First-principles data

When Ga$_{2}$Cu$_{3}$Ag (#156) (keeping the AgCu$_{3}$Al$_{2}$ lattice) is calculated with DFT-PBEsol, the electrical resistivity at 300 K is 7.3 micro-ohm cm. We ran DFT-HSE06 on calcium triphosphide (#12) and found that its computed bandgap is 0.96 eV.